First-principles data

## Mo2ReS6 (Cm), 2D sheet, 1 layer
PBE+D3(BJ) results
mean distance to the closest neighbouring atom: 2.383 Å
thickness d from the bottommost to the topmost atom: 3.172 Å
lattice parameter a: 3.141 Å
b lattice parameter: 16.58 Å

## Al2InSb3 (Imm2), (010) slab, 13.5 Å film
HSE06@PBE results
computed band gap: 1.2 eV

## InGaPAs (P3m1), (11-20) surface, 6.1 Å film
DFT-PBEsol results
IP: 5.3 eV

## AgMg2, (001)-oriented film, about 10 Å thick, with Li for the outermost Mg
PBE+D4 results
computed band gap: 0.0 eV

## β-N4Si3 (P63/m), (0001) slab, 4.4 Å film
PET-OMAD-S (machine-learned potential) results
surface energy γ: 3.0 J/m2
experimental value: N4Si3 (phase not stated): mean surface energy 1.8 J/m² (clean powder)

## CoFe (Cmmm), (100) slab, 7.0 Å film
DFT (LDA) results
magnetic moment: 2.3 Bohr magnetons per atom

## ordered Hf0.5Zr0.5Al3 (Cmcm)
DFT (r2SCAN) results
mass per unit volume: 5.269 g/cm^3
mean distance to the closest neighbouring atom: 2.819 Å
lattice parameter a: 5.642 Å
b lattice parameter: 17.10 Å
lattice parameter c: 5.641 Å
average bond length from Zr to its 12 closest atoms: 2.891 Å

## AuGaTe2 (P3m1), Vac(Te)^0 defect (next to 1 Au and 3 Ga), 36-atom cell
DFT (LDA) results
average displacement of first-nearest-neighbor atoms away from the defect site: -0.484 Å
maximum host-atom displacement: 0.806 Å